Calculated properties

1. low-density non-crystalline InGaZnO4 (mass density 5.24 g/cm³), Zn atom (bonded to 4 O; 2.45 Å from the defect) at interstitial H (charge +1; as a hydroxyl; nearest metals Zn at 2.5 Å, In at 2.7 Å, Ga at 3.2 Å, Ga at 3.4 Å and Zn at 3.5 Å): r2SCAN (remark: such values missed their lab check; a learned potential made the glass) C_Q(⁶⁷Zn) 20.5 MHz, electric field gradient asymmetry parameter 0.71
2. amorphous In-Ga-Zn-O (In:Ga:Zn = 5:1:6), Zn atom (bonded to 5 O at 2.00 to 2.14 Å), pristine structure from quench run 4: r2SCAN (remark: such values missed their lab check; a learned potential made the glass) C_Q(⁶⁷Zn) -12.4 MHz, electric field gradient asymmetry parameter 0.47